First-principles data

[ωB97M-V//ωB97X-D3(BJ)] gas-phase dissociation MoOCl(OtBu)⁺ → MoOCl⁺ + OtBu (remark: not checked against measurements): 0 K dissociation energy = 4.51 eV
[ωB97M-V//ωB97X-D3(BJ)] dissociation of gas-phase LuBr3⁺ into LuBr2⁺ and Br (remark: not checked against measurements): 0 K dissociation energy = 1.37 eV
[ωB97M-V//ωB97X-D3(BJ)] dissociation of gaseous PHBr⁺ into PBr and H⁺ (remark: not checked against measurements): 0 K dissociation energy = 7.70 eV
[ωB97M-V//ωB97X-D3(BJ)] dissociation of gaseous Ru(C2H4)(CO)2⁻ into Ru(CO)2⁻ and C2H4 (remark: not checked against measurements): 0 K dissociation energy = 1.84 eV
[ωB97M-V//ωB97X-D3(BJ)] gas-phase fragmentation of CrF⁺ to F⁺ and neutral Cr (remark: not checked against measurements): 0 K dissociation energy = 14.41 eV
[ωB97M-V//ωB97X-D3(BJ)] gas-phase bond cleavage in AlOCl2⁻ yielding AlOCl + Cl⁻ (remark: not checked against measurements): 0 K dissociation energy = 3.28 eV
[ωB97M-V//ωB97X-D3(BJ)] the gas-phase dissociation BCl3(OMe2)⁺ → BCl2(OMe2) + Cl⁺ (remark: not checked against measurements): 0 K dissociation energy = 8.21 eV
[ωB97M-V//ωB97X-D3(BJ)] dissociation of gas-phase RuCl2(NH2)⁺ into RuCl(NH2)⁺ and Cl (remark: not checked against measurements): 0 K dissociation energy = 2.84 eV
[ωB97M-V//ωB97X-D3(BJ)] the gas-phase dissociation Ir(CO)(PF3)⁺ → Ir(PF3)⁺ + CO (remark: not checked against measurements; includes a large, rough spin-orbit shift): 0 K dissociation energy = 1.93 eV
[ωB97M-V//ωB97X-D3(BJ)] gas-phase dissociation SiMe(OEt)⁻ → SiMe⁻ + OEt (remark: not checked against measurements; a structure keeps a stray imaginary mode; more diffuse functions might bind the anion more; the ion is at best metastable): 0 K dissociation energy = 4.00 eV
[ωB97M-V//ωB97X-D3(BJ)] breakup of free Ir(SiH3)(CO)3⁺ into the SiH3⁺ fragment ion and its neutral partner Ir(CO)3 (remark: not checked against measurements): 0 K dissociation energy = 2.98 eV
[ωB97M-V//ωB97X-D3(BJ)] the gas-phase dissociation SeO2(OH)⁺ → SeO2 + OH⁺ (remark: not checked against measurements): 0 K dissociation energy = 3.59 eV
[ωB97M-V//ωB97X-D3(BJ)] gas-phase dissociation GaMe(NHMe)⁻ → GaMe + NHMe⁻ (remark: not checked against measurements): 0 K dissociation energy = 2.57 eV
[ωB97M-V//ωB97X-D3(BJ)] the gas-phase dissociation GeMe3Br⁺ → GeMe3 + Br⁺ (remark: not checked against measurements): 0 K dissociation energy = 6.07 eV
[ωB97M-V//ωB97X-D3(BJ)] gas-phase dissociation InH2(OMe)⁺ → InH2⁺ + OCH3 (remark: not checked against measurements): 0 K dissociation energy = 1.22 eV
[ωB97M-V//ωB97X-D3(BJ)] formation of I⁺ and BiI2 by cleavage of the rearranged molecular ion BiI3⁺ in the gas phase (remark: not checked against measurements): 0 K dissociation energy = 3.26 eV
[ωB97M-V//ωB97X-D3(BJ)] gas-phase dissociation SiMe(NCO)⁺ → Si(NCO)⁺ + CH3 (remark: not checked against measurements): 0 K dissociation energy = 1.61 eV
[ωB97M-V//ωB97X-D3(BJ)] reaction ReBr⁻(g) → Re(g) + Br⁻(g) (remark: not checked against measurements): 0 K dissociation energy = 1.14 eV
[ωB97M-V//ωB97X-D3(BJ)] the gas-phase dissociation CuCp(py)⁺ → Cu(py) + Cp⁺, py: pyridine (remark: not checked against measurements; the double hybrid and the other functionals disagree): 0 K dissociation energy = 5.14 eV
[ωB97M-V//ωB97X-D3(BJ)] gas-phase dissociation SnMe2(OMe)2⁺ → SnMe2(OMe)⁺ + OCH3 (remark: not checked against measurements): 0 K dissociation energy = 1.25 eV
[ωB97M-V//ωB97X-D3(BJ)] gas-phase dissociation VO(OMe)⁺ → VO⁺ + OCH3 (remark: not checked against measurements; unsure, as CCSD(T) disagrees): 0 K dissociation energy = 3.40 eV
[ωB97M-V//ωB97X-D3(BJ)] gas-phase bond cleavage in TiF3⁻ yielding TiF2 + F⁻ (remark: not checked against measurements): 0 K dissociation energy = 4.02 eV
[ωB97M-V//ωB97X-D3(BJ)] gas-phase dissociation CF3CHFCHF2⁻ (much stretched) → CHF2CFCF3 + H⁻, parent molecule: 1,1,1,2,3,3-hexafluoropropane (remark: not checked against measurements): 0 K dissociation energy = 3.59 eV
[ωB97M-V//ωB97X-D3(BJ)] gas-phase dissociation TaMe2⁺ → TaMe⁺ + CH3 (remark: not checked against measurements): 0 K dissociation energy = 3.40 eV